First-principles data

We ran harmonic transition-state theory on rev-vdW-DF2 on the reaction CHNH2* → CHNH* + H* on Si-terminated TaSi2(10-12) (remark: this method missed its lab check on barriers; the surface itself rearranges) and found that its base-10 logarithm of the forward reaction rate constant in s⁻¹ at 200 °C is 4.8, its base-10 logarithm of the forward reaction rate constant in s⁻¹ at 300 °C is 6.3, its base-10 logarithm of the forward reaction rate constant in s⁻¹ at 400 °C is 7.3 and its log10(k_rev/s⁻¹) at 300 °C, per site at unit coverages is 2.6. When the reaction iPr-dad* → CH3CH(CH3)NCHCHNC(CH3)CH3* + H* on Al/Ni-terminated NiAl(110) (iPr-dad: 1,4-diisopropyl-1,4-diazabutadiene) is calculated with harmonic transition-state theory on RPBE//rev-vdW-DF2, the base-10 logarithm of the forward reaction rate constant in s⁻¹ at 200 °C is 4.4, the base-10 logarithm of the forward reaction rate constant in s⁻¹ at 300 °C is 5.9, the base-10 logarithm of the forward reaction rate constant in s⁻¹ at 400 °C is 6.9, the log10(k_rev/s⁻¹) at 300 °C, per site at unit coverages is 6.6 and the log10 of the probability of reaction per surface impingement from the gas at 300 °C is -14.2. We ran harmonic transition-state theory on RPBE//rev-vdW-DF2 on the decomposition of surface-bound CHC(C)OH to surface-bound CHC(C)O and hydrogen adatom on Ir(211) and found that its base-10 logarithm of the forward reaction rate constant in s⁻¹ at 200 °C is 6.5, its base-10 logarithm of the forward reaction rate constant in s⁻¹ at 300 °C is 7.6, its base-10 logarithm of the forward reaction rate constant in s⁻¹ at 400 °C is 8.4 and its log10(k_rev/s⁻¹) at 300 °C, per site at unit coverages is 4.9. When Mo–F bond cleavage in adsorbed MoF, leaving Mo* and F*, on Mo₅Si₃(110) with Si termination is calculated with harmonic transition-state theory on optB88-vdW//rev-vdW-DF2 (remark: the same calculation in rev-vdW-DF2 missed its lab check on barriers), the base-10 logarithm of the forward reaction rate constant in s⁻¹ at 200 °C is -2.6, the base-10 logarithm of the forward reaction rate constant in s⁻¹ at 300 °C is 0.0, the base-10 logarithm of the forward reaction rate constant in s⁻¹ at 400 °C is 1.8 and the log10(k_rev/s⁻¹) at 300 °C, per site at unit coverages is 7.7. When the decomposition of surface-bound CH₃NC to surface-bound CH₂NC and hydrogen adatom on W(110) is calculated with harmonic transition-state theory on r2SCAN+rVV10//rev-vdW-DF2 (remark: the same calculation in rev-vdW-DF2 missed its lab check on barriers), the base-10 logarithm of the forward reaction rate constant in s⁻¹ at 200 °C is 3.5, the base-10 logarithm of the forward reaction rate constant in s⁻¹ at 300 °C is 5.0, the base-10 logarithm of the forward reaction rate constant in s⁻¹ at 400 °C is 6.1 and the log10(k_rev/s⁻¹) at 300 °C, per site at unit coverages is 4.2. When the reaction Ru(Me-amd)* → Ru* + Me-amd* on Ru/Si-terminated CsCl-type RuSi(110) (Me-amd: N,N'-dimethylacetamidinate) is calculated with harmonic transition-state theory on optB88-vdW//rev-vdW-DF2 (remark: the same calculation in rev-vdW-DF2 missed its lab check on barriers), the base-10 logarithm of the forward reaction rate constant in s⁻¹ at 200 °C is 3.7, the base-10 logarithm of the forward reaction rate constant in s⁻¹ at 300 °C is 5.0, the base-10 logarithm of the forward reaction rate constant in s⁻¹ at 400 °C is 5.9 and the log10(k_rev/s⁻¹) at 300 °C, per site at unit coverages is 8.8. When the reaction TiCl* + H* → Ti* + HCl* on Si/Ti-terminated C54-TiSi2(131) (axes a < b < c) is calculated with harmonic transition-state theory on rev-vdW-DF2 (remark: this method missed its lab check on barriers; freeing the products takes more than this barrier; no saddle, and the path may rise further; a reactant or product has no intact minimum), the log10 of the forward rate constant in s⁻¹ at 200 °C, per site at unit coverages is -8.7, the log10 of the forward rate constant in s⁻¹ at 300 °C, per site at unit coverages is -4.8 and the log10 of the forward rate constant in s⁻¹ at 400 °C, per site at unit coverages is -2.0. We ran harmonic transition-state theory on optB88-vdW//rev-vdW-DF2 on Al(CH₃)₂Cl(ads) → Al(CH₃)₂(ads) + Cl(ads) on Al-terminated Al₃Ta(110) (remark: the same calculation in rev-vdW-DF2 missed its lab check on barriers; the saddle is mainly another motion than the bond's breaking) and found that its base-10 logarithm of the forward reaction rate constant in s⁻¹ at 200 °C is 6.8, its base-10 logarithm of the forward reaction rate constant in s⁻¹ at 300 °C is 7.9, its base-10 logarithm of the forward reaction rate constant in s⁻¹ at 400 °C is 8.7, its log10(k_rev/s⁻¹) at 300 °C, per site at unit coverages is 10.6 and its log10 of the probability of reaction per surface impingement from the gas at 300 °C is 0.0. We ran harmonic transition-state theory on r2SCAN+rVV10//rev-vdW-DF2 on MoNCl₄* → MoCl₄* + N* on the Mo/N-terminated β-Mo₂N(001) surface (remark: the same calculation in rev-vdW-DF2 missed its lab check on barriers; may include the slab's own magnetism; the program warned about an electronic state; a much lower path may exist) and found that its base-10 logarithm of the forward reaction rate constant in s⁻¹ at 200 °C is -1.2, its base-10 logarithm of the forward reaction rate constant in s⁻¹ at 300 °C is 1.2, its base-10 logarithm of the forward reaction rate constant in s⁻¹ at 400 °C is 2.9 and its log10(k_rev/s⁻¹) at 300 °C, per site at unit coverages is -9.4. We ran harmonic transition-state theory on optB88-vdW//rev-vdW-DF2 on the reaction Ta(N(CH3)2)2N* → Ta(N(CH3)2)2* + N* on N-terminated ε-TaN(10-11) (remark: the same calculation in rev-vdW-DF2 missed its lab check on barriers; the saddle has no imaginary mode on a rigid slab) and found that its base-10 logarithm of the forward reaction rate constant in s⁻¹ at 200 °C is -4.1, its base-10 logarithm of the forward reaction rate constant in s⁻¹ at 300 °C is -1.1, its base-10 logarithm of the forward reaction rate constant in s⁻¹ at 400 °C is 1.0 and its log10(k_rev/s⁻¹) at 300 °C, per site at unit coverages is 9.8. When the elementary step *PH → *H + *P on Rh(111) is calculated with harmonic transition-state theory on RPBE//rev-vdW-DF2 (remark: the saddle is mainly another motion than the bond's breaking), the base-10 logarithm of the forward reaction rate constant in s⁻¹ at 200 °C is 9.9, the base-10 logarithm of the forward reaction rate constant in s⁻¹ at 300 °C is 10.5, the base-10 logarithm of the forward reaction rate constant in s⁻¹ at 400 °C is 10.9 and the log10(k_rev/s⁻¹) at 300 °C, per site at unit coverages is 5.7. When the reaction cyclo[C(C(C)2)CCC(CH3)(O)CHCH]* → cyclo[C(CC)CCC(CH3)(O)CHCH]* + C* on Ru(10-11) is calculated with harmonic transition-state theory on RPBE//rev-vdW-DF2, the base-10 logarithm of the forward reaction rate constant in s⁻¹ at 200 °C is 5.9, the base-10 logarithm of the forward reaction rate constant in s⁻¹ at 300 °C is 7.3, the base-10 logarithm of the forward reaction rate constant in s⁻¹ at 400 °C is 8.2 and the log10(k_rev/s⁻¹) at 300 °C, per site at unit coverages is 0.1. We ran harmonic transition-state theory on RPBE//rev-vdW-DF2 on the CHCHCCHCH* fragmentation step giving CHCHCCH* + CH* on a CoSi₂(110) slab with an Co/Si mixed termination and found that its base-10 logarithm of the forward reaction rate constant in s⁻¹ at 200 °C is -6.2, its base-10 logarithm of the forward reaction rate constant in s⁻¹ at 300 °C is -2.9, its base-10 logarithm of the forward reaction rate constant in s⁻¹ at 400 °C is -0.5 and its log10(k_rev/s⁻¹) at 300 °C, per site at unit coverages is 3.2. When the reaction Al(N(CH3)2)I* → AlI* + N(CH3)2* on Al-terminated γ-TiAl(110) is calculated with harmonic transition-state theory on rev-vdW-DF2 (remark: this method missed its lab check on barriers), the base-10 logarithm of the forward reaction rate constant in s⁻¹ at 200 °C is 3.6, the base-10 logarithm of the forward reaction rate constant in s⁻¹ at 300 °C is 5.3, the base-10 logarithm of the forward reaction rate constant in s⁻¹ at 400 °C is 6.5 and the log10(k_rev/s⁻¹) at 300 °C, per site at unit coverages is 8.8. We ran harmonic transition-state theory on RPBE//rev-vdW-DF2 on the reaction CHCHCHCHCH* → CHCHCCHCH* + H* on Mo(110) and found that its base-10 logarithm of the forward reaction rate constant in s⁻¹ at 200 °C is 9.8, its base-10 logarithm of the forward reaction rate constant in s⁻¹ at 300 °C is 10.5, its base-10 logarithm of the forward reaction rate constant in s⁻¹ at 400 °C is 10.9 and its log10(k_rev/s⁻¹) at 300 °C, per site at unit coverages is 5.6. We ran harmonic transition-state theory on RPBE//rev-vdW-DF2 on scission of RhH(PF₃)₃* into Rh(PF₃)₃* and H* on Si-terminated MnP-type RhSi(011) (cell axes ordered b < a < c) and found that its base-10 logarithm of the forward reaction rate constant in s⁻¹ at 200 °C is 12.8, its base-10 logarithm of the forward reaction rate constant in s⁻¹ at 300 °C is 12.9, its base-10 logarithm of the forward reaction rate constant in s⁻¹ at 400 °C is 12.9 and its log10(k_rev/s⁻¹) at 300 °C, per site at unit coverages is 9.6. When the reaction Co(Cp)* → Co(cyclo[CCHCHCHCH])* + H* on Co/Si-terminated CoSi(100) is calculated with harmonic transition-state theory on optB88-vdW//rev-vdW-DF2 (remark: the same calculation in rev-vdW-DF2 missed its lab check on barriers), the base-10 logarithm of the forward reaction rate constant in s⁻¹ at 200 °C is 3.6, the base-10 logarithm of the forward reaction rate constant in s⁻¹ at 300 °C is 5.1, the base-10 logarithm of the forward reaction rate constant in s⁻¹ at 400 °C is 6.2 and the log10(k_rev/s⁻¹) at 300 °C, per site at unit coverages is 10.6. When the splitting of SiCl₂SiCl₃* into SiCl₃* and SiCl₂* on the NiSi₂(111) surface with silicon as the outermost layer is calculated with harmonic transition-state theory on r2SCAN+rVV10//rev-vdW-DF2 (remark: the same calculation in rev-vdW-DF2 missed its lab check on barriers; further bonds break past the saddle), the base-10 logarithm of the forward reaction rate constant in s⁻¹ at 200 °C is 5.2, the base-10 logarithm of the forward reaction rate constant in s⁻¹ at 300 °C is 6.5, the base-10 logarithm of the forward reaction rate constant in s⁻¹ at 400 °C is 7.5 and the log10(k_rev/s⁻¹) at 300 °C, per site at unit coverages is 4.1. We ran harmonic transition-state theory on optB88-vdW//rev-vdW-DF2 on the dissociation of adsorbed CH₃C(CH₂)CH₂ into adsorbed CH₃C(CH)CH₂ and H on the Al/Sc-terminated Al₃Sc(111) surface (remark: the same calculation in rev-vdW-DF2 missed its lab check on barriers) and found that its base-10 logarithm of the forward reaction rate constant in s⁻¹ at 200 °C is 4.4, its base-10 logarithm of the forward reaction rate constant in s⁻¹ at 300 °C is 5.8, its base-10 logarithm of the forward reaction rate constant in s⁻¹ at 400 °C is 6.8 and its log10(k_rev/s⁻¹) at 300 °C, per site at unit coverages is 2.8. We ran harmonic transition-state theory on r2SCAN+rVV10//rev-vdW-DF2 on acetylacetonate ligand transfer to the Al/Co-terminated CoAl(110) surface (Al(C₂H₅)(acac)* → Al(C₂H₅)* + acac*) (acac: acetylacetonate) (remark: the same calculation in rev-vdW-DF2 missed its lab check on barriers; the program warned about an electronic state; the saddle has no imaginary mode on a rigid slab; DFT didn't follow the whole path; the slab's lower magnetic state isn't used) and found that its base-10 logarithm of the forward reaction rate constant in s⁻¹ at 200 °C is 4.6, its base-10 logarithm of the forward reaction rate constant in s⁻¹ at 300 °C is 6.2 and its base-10 logarithm of the forward reaction rate constant in s⁻¹ at 400 °C is 7.3. We ran harmonic transition-state theory on RPBE//rev-vdW-DF2 on the surface reaction Al(CH₃)₂Cl₂(ads) + RhCl₂(ads) → Al(CH₃)Cl₂(ads) + Rh(CH₃)Cl₂(ads) on Al/Rh-terminated RhAl(110) (remark: a lower path, on which other bonds change too, may exist) and found that its log10 of the forward rate constant in s⁻¹ at 200 °C, per site at unit coverages is -0.8, its log10 of the forward rate constant in s⁻¹ at 300 °C, per site at unit coverages is 1.4, its log10 of the forward rate constant in s⁻¹ at 400 °C, per site at unit coverages is 3.0 and its log10(k_rev/s⁻¹) at 300 °C, per site at unit coverages is 0.7. When the decomposition of surface-bound CH₃N(C)CH₂CNCH₂ to surface-bound CH₃N(C)CH₂CNCH and hydrogen adatom on Co(0001) is calculated with harmonic transition-state theory on r2SCAN+rVV10//rev-vdW-DF2 (remark: the same calculation in rev-vdW-DF2 missed its lab check on barriers; its magnetic state may differ from rev-vdW-DF2's), the base-10 logarithm of the forward reaction rate constant in s⁻¹ at 200 °C is 9.2, the base-10 logarithm of the forward reaction rate constant in s⁻¹ at 300 °C is 9.9, the base-10 logarithm of the forward reaction rate constant in s⁻¹ at 400 °C is 10.4 and the log10(k_rev/s⁻¹) at 300 °C, per site at unit coverages is 7.1. We ran harmonic transition-state theory on optB88-vdW//rev-vdW-DF2 on the reaction SiHBr2* → SiHBr* + Br* on Si-terminated ZrSi2(021) (axes c < a < b) (remark: the same calculation in rev-vdW-DF2 missed its lab check on barriers) and found that its base-10 logarithm of the forward reaction rate constant in s⁻¹ at 200 °C is 7.0, its base-10 logarithm of the forward reaction rate constant in s⁻¹ at 300 °C is 8.1, its base-10 logarithm of the forward reaction rate constant in s⁻¹ at 400 °C is 8.8 and its log10(k_rev/s⁻¹) at 300 °C, per site at unit coverages is 1.8. When the reaction PtO2* → PtO* + O* on Pt(111) is calculated with harmonic transition-state theory on rev-vdW-DF2 (remark: this method missed its lab check on barriers), the base-10 logarithm of the forward reaction rate constant in s⁻¹ at 200 °C is 1.4, the base-10 logarithm of the forward reaction rate constant in s⁻¹ at 300 °C is 3.5, the base-10 logarithm of the forward reaction rate constant in s⁻¹ at 400 °C is 4.9, the log10(k_rev/s⁻¹) at 300 °C, per site at unit coverages is 4.2 and the log10 of the probability of reaction per surface impingement from the gas at 300 °C is 0.0.